Simulation summary

r²SCAN run on amorphous InGaZnO4 of low density (5.53 g/cm³), In atom (bonded to 5 O; 3.72 Å from the defect) at interstitial H (charge -1; as H on metal; nearest metals In at 1.9 Å, In at 2.0 Å, In at 3.6 Å, In at 3.7 Å and In at 3.7 Å) (remark: such values missed their lab check, which had only other elements; a learned potential made the glass; usually not the lowest form at this charge) finished: C_Q(¹¹⁵In) = -277 MHz, η (EFG) = 0.59